[r2SCAN on PBEsol geometries] cubic rhodium metal (space group Fm-3m), Rh-site Mg impurity at the edge dislocation (b = 1/2⟨110⟩), dislocation with b = 1/2⟨110⟩ lying along ⟨112⟩ in the (111) slip plane, defect–image distance 9.3 Å along the line (remark: this method missed its lab check in other metals): binding energy to the dislocation (positive = attractive) = 0.49 eV
[transition-state theory on r2SCAN+rVV10] bare Cu(111), reaction Hf(NO3)4 → HfN4O12* (with its ring open), 0.88 nm² cell, gas at 10 Pa (remark: this method missed its lab check on sticking probabilities; an upper limit; no saddle was found): log10 of the reaction probability at 250 °C = 0.0
[HSE06 ΔSCF on r2SCAN+rVV10 geometries] α-cristobalite SiO2(101) surface with 4.9 single silanol groups per nm², Cl atom (in Cl2HHf; bonded to Hf; one of 2 alike) of the adsorbed product of the step O-HfCl3* + H2 → O-HfHCl2* + HCl (earlier: HfCl4 binds at O-H and loses Cl as HCl), coverage 0.61 × 10¹⁴ cm⁻² (remark: its lab check passed, but had no case like this; the product may have lower forms): Cl 2p3/2 core-electron binding energy (CEBE) from the adsorbate-free substrate's vacuum level on a scale anchored to one measured line = 204.64 eV
[r2SCAN+rVV10] polar o-phase (Pca21) HfO2 (111) film with 8 layers of metal ions and vacuum on both sides, c as polar axis, F⁻ bound to the positive polar surface and F on O sites of the negative one, areal density 1 per 45 Å² each (remark: not checked against measurements): eff. coordination no., cation layer 7 from the positive-polarization side = 6.8, eff. coordination no., cation layer 8 from the positive-polarization side = 5.9
[optB88-vdW//rev-vdW-DF2] atomic H adsorbed on Mo(110) precovered with 9.1 O per nm², 1.75 nm² cell (remark: the same calculation in rev-vdW-DF2 missed its lab check on clean surfaces): ΔE_form, H2(g) reference = -0.50 eV
[r²SCAN] wurtzite AlN with In on 33.3% of the cation sites, (0001) film at -2% biaxial strain, one quasi-random Al32In16N48 cell (remark: not checked against measurements): v_L along c at constant D = 8.77 km/s
[r2SCAN-D4/SMD//B3LYP-D4] the aqueous cleavage of the Si-O bond of Si(OH)3-OSi(OH)3 (a cluster model of SiO2) by HF2⁻, 6 further explicit waters, etchant at 1 mol/L, associative path (remark: this method missed its lab check): Gibbs free energy of association of the separated reactants into the reactant complex at 25 °C = -13.3 kJ mol⁻¹, first transition-state free energy referenced to the reactants at infinite separation (silicon–fluorine bond formation, 25 °C) = 33.5 kJ mol⁻¹, ΔG of the adduct intermediate with respect to the separate reactants at 25 °C = 9.4 kJ mol⁻¹, Gibbs free energy of TS2 (Si–O bond cleavage with H transfer) relative to the separated reactants at 25 °C = 26.4 kJ mol⁻¹, product-complex free energy at 25 °C, referenced to the free reactants = -8.5 kJ mol⁻¹
[HSE06 on r2SCAN geometries] InGaZnO4 in the amorphous phase, Zn atom (bonded to 4 O at 1.92 to 2.08 Å), quenched sample no. 3, free of defects (remark: such values missed their lab check; a learned potential made the glass): ⁶⁷Zn quadrupole coupling constant (C_Q) = 25.2 MHz
[HSE06] wurtzite Al0.67Sc0.33N with Mg on 12.5% of the cation sites and compensating vacancies on 4.17% of the N sites, stress-free, one quasi-random Al26Sc16Mg6N46 cell, single domain (remark: the same calculation in r2SCAN+rVV10 missed its lab check): d33 piezoelectric coefficient = 36.4 pm/V, d31 piezoelectric coefficient = -12.4 pm/V, d15 piezoelectric coefficient = -2.3 pm/V, effective d33,f of a film clamped by its substrate, along c = 17.68 pm/V
[PBEsol] CaGa2 (space group P63/mmc), r2SCAN structure: ⟨v_F⟩ = 6.15 ×10⁵ m/s
[ωB97M-V//PBE0-D3(BJ)] gas-phase reaction Ir(iPr-amd)3 → Ir(iPr-amd)2 + iPr-amd, iPr-amd: N,N'-diisopropylacetamidinato (remark: not checked against measurements): bond dissociation energy at 298 K (as an enthalpy) = 316.7 kJ mol⁻¹, Δ_rG (298 K, 1 bar) = 239 kJ mol⁻¹, Δ_rG (500 K, 1 bar) = 185 kJ mol⁻¹, Δ_rG (700 K, 1 bar) = 132 kJ mol⁻¹
[r²SCAN] hexagonal aluminum nitride (space group P63mc), WZ, [10-10] compression, other σ_ij = 0: separation of the aluminum–nitrogen neighbours most extended by the load at 0% applied compressive strain = 1.899 Å, separation of the aluminum–nitrogen neighbours most extended by the load at 0.8% applied compressive strain = 1.898 Å, separation of the aluminum–nitrogen neighbours most extended by the load at 2% applied compressive strain = 1.896 Å, separation of the aluminum–nitrogen neighbours most extended by the load at 4% applied compressive strain = 1.894 Å, separation of the aluminum–nitrogen neighbours most extended by the load at 6% applied compressive strain = 1.891 Å, separation of the aluminum–nitrogen neighbours most extended by the load at 8% applied compressive strain = 1.889 Å
[rev-vdW-DF2] TaBr5* → TaBr4* + Br* on the Al-terminated Al3Ta(110) surface (remark: this method missed its lab check; the program warned about an electronic state): energy barrier for the surface reaction from the adsorbed initial state = 0.13 eV, energy of the activated complex relative to the reactant in the gas phase = -2.23 eV
[rev-vdW-DF2 with HSE06 band edges] diamond-cubic germanium (space group Fd-3m), substitutional Rh atom (RhGe), Δμ_i = 0 for all elements, relative to the elemental phases (remark: an unsure finite-size correction; not checked against measurements): defect formation energy at mid-gap = 0.53 eV, stable charge state q at midgap E_F = -1 e
[r2SCAN + T-matrix and Boltzmann transport] 4H-silicon carbide, substitutional Ta impurity at the C site (TaC), 4H phase, Ta displaced from the quasi-cubic C site on relaxation, +1 charge state, 1×10²⁰ defects per cm³, without phonon-electron scattering, isotropic average (remark: this method missed its lab check on dopants that give free carriers; the defect's scattering is probably a little low): κ_L (300 K, boundary MFP 20 nm) = 20.7 W m-1 K-1, κ_L (300 K, boundary MFP 100 nm) = 36.8 W m-1 K-1, κ_L (300 K, boundary MFP 1000 nm) = 52.1 W m-1 K-1
[transition-state theory on r2SCAN+rVV10] a-Si3N4 slab terminated by NH2 (4.3 nm⁻²) and NH (4.3 nm⁻²), trihydrido(trimethylamine)aluminium adsorbed, lateral cell area: 1.16 nm² (remark: not checked against measurements; one patch of a glass that a learned potential made; the slab has a lower form): k_B T² d ln k_des/dT for molecular desorption at 250 °C = 0.98 eV, log10 of the frequency factor for molecular desorption in s⁻¹ at 250 °C = 17.5, base-10 logarithm of the rate constant for desorption of the intact molecule in s⁻¹ at 150 °C = 5.8, base-10 logarithm of the rate constant for desorption of the intact molecule in s⁻¹ at 250 °C = 8.1, base-10 logarithm of the rate constant for desorption of the intact molecule in s⁻¹ at 350 °C = 9.6, base-10 logarithm of the rate constant for desorption of the intact molecule in s⁻¹ at 450 °C = 10.7
[transition-state theory on r2SCAN+rVV10] bare W(110), reaction Mo(C6H6)2 → C12H11Mo* + H* (by C-H scission) at a full inhibitor layer of bis(dimethylamino)dimethylsilane (bound by SiMe2(NMe2)2 → SiC4H12N* + C2H6N*; 1.3 per nm²), 1.48 nm² cell, gas at 10 Pa (remark: not checked against measurements; a structure isn't fully relaxed; the inhibitors move aside, over an unknown barrier; with estimated vibrations): log10 of the reaction probability at 250 °C = -6.8
[transition-state theory on r2SCAN+rVV10] Cu2O(100) with 5.6 bridging OH/nm² (model of native copper oxide), MoCl5 adsorbed on a full inhibitor layer of aniline (bound by aniline + OH* → C6H6N* + H2O; 4.2 per nm²), less one molecule per cell,, 1.43 nm² supercell, gas pressure 10 Pa (remark: not checked against measurements; the adsorbed precursor is ionized, so this holds only at about one per cell; with estimated vibrations): log10(θ) at adsorption-desorption equilibrium for the intact molecule, 400 °C, reactions ignored = 0.0
[r²SCAN] polar Pca2₁ Hf0.5Zr0.5O2 with cation-site fractions of 12.5% Lu and 12.5% Nb, zero pressure, one Hf12Zr12Lu4Nb4O64 SQS: ⟨ε^S⟩, static relative permittivity = 25.6, low-frequency dielectric constant along [100], the long axis, at constant strain = 21.9, κ along b (static, fixed strain) = 27.9, static relative permittivity ε_r along the polar c-axis at constant strain = 26.8
[r2SCAN on HSE06 geometries] sinoite (disilicon dinitride oxide), pair made of a vacancy on the O sublattice and a substitutional C impurity at the N site (VO–CN), charge 0, spin 1/2, about C1 symmetry, nucleus: N with 3 Si at 1.72 to 1.73 Å, 2.8 Å from the atom with the most spin: e²Qq/h (¹⁴N) = -1.99 MHz, spin density integrated over the atom's Voronoi cell = 0.039 electrons
[r2SCAN+rVV10] CO2 on bare C-type (bixbyite) In2O3(111), intact molecule, surface coverage 0.56 nm^-2: surface distortion energy = 0.72 eV, energy cost of distorting the adsorbate from its free geometry to its adsorbed geometry = 2.52 eV, interaction energy of the deformed adsorbate and surface = -4.06 eV, E_c^nl contribution to E_ads = -0.19 eV, ΔZPE_ads = 0.05 eV, maximum adsorbate vibrational wavenumber (harmonic approximation) = 1806 cm^-1
[r2SCAN on r2SCAN+rVV10 geometries] Si(100)-p(2×2) (clean, buckled dimers), surface Si atom (bonded to 3 Si, and to N of the adsorbate; 0.2 Å below the adsorbate-free surface's top heavy atom) beside reacted SiH3(NMe2) (split into SiH3 (on Si) and C2H6N (on Si)), coverage 0.85 × 10¹⁴ cm⁻² (remark: other products may be lower): Bader atomic charge q(Si) in the electronic ground state = 1.00 e, Bader atomic charge q(Si) in the core-hole final state, hole charge counted = -0.24 e
[optB88-vdW//rev-vdW-DF2] surface reaction SiH4(ads) → SiH3(ads) + H(ads) on Ni/Si-terminated NiSi(111) with 2.6 Si adatoms per nm², simulation cell of 1.16 nm² in the surface plane (remark: the same calculation in rev-vdW-DF2 missed its lab check on clean surfaces' barriers; the clean surface's value is doubtful; it binds differently on the clean surface): ΔE_TS relative to the clean surface (gas-phase reference for both) = 0.16 eV
[a collision-limit estimate on PBE0-D3(BJ) with Lindemann falloff] gas-phase reaction Al(N(CH3)2)2(CH3) → Al(N(CH3)2)(CH3N)(CH3) + CH3 (remark: not checked against measurements): log10 of an upper bound on the rate constant in s⁻¹ at 300 °C, in 100 Pa of N2 = -12.0